## hexagonal Pd₂Ge(20-21) surface (P-62m)
PBEsol results
E_surf: 1.48 J m-2

## HfZrGe4 (Amm2)
PBEsol results
volumetric mass density: 8.82 g/cm³
decomposition energy ΔE_d (compound minus competing phases): -1 meV/atom
electronic density of states at the Fermi level N(E_F): 0.28 per eV per atom

## Hf5Zr2N2 (C2/m), interstitial H
r2SCAN results
binding energy E_b of one inserted H atom: 0.92 eV
relaxation volume of one H interstitial: 2.4 Å3
net spin moment change of the simulation cell after inserting one hydrogen atom: 0.00 Bohr magnetons

## BiSb₂Te₃ (P-3m1)
HSE06+D3 results
calculated band gap: 0.00 eV

## Ba3MgSb2O9 (P63/mmc), (11-20) surface
r2SCAN results
E_vac − E_VBM: 6.07 eV

## Y₄GeSe₃(1 0 0) surface (I4/mmm)
PBEsol results
vacuum work function: 3.00 eV

## CuLiSe₂ (Pnnm)
HSE06 results
calculated lowest direct bandgap: 1.06 eV
calculated electronic band gap E_g with SOC included: 0.36 eV

## ZrCuKSe₃ (Cmcm)
r2SCAN results
K_0: 37 GPa

## Cs2NaGaP2 (Ibam), neutral Ga vacancy
r2SCAN results
ΔM_tot per vacancy: 1 Bohr magnetons

## MoTaN₂ (Pmmn)
HSE06 results
calculated band gap: 0.00 eV

## Ir₄Ni (I4/m)
r2SCAN results
cell volume per atom: 13.6 A^3/atom

## Sc (Fm-3m), (110) surface
r2SCAN results
E_surf: 1.37 J m-2